Simulation summary

Within LAK on r2SCAN geometries, an O atom (bonded to 2 In and 1 Zn at 1.90 to 2.09 Å) in amorphous InGaZnO4 of low density (4.75 g/cm³) (defect-free, quenched sample 7) (remark: such values missed their lab check; a learned potential made the glass) is found to have an electric quadrupole coupling constant C_Q of the O-17 nucleus of 4.51 MHz.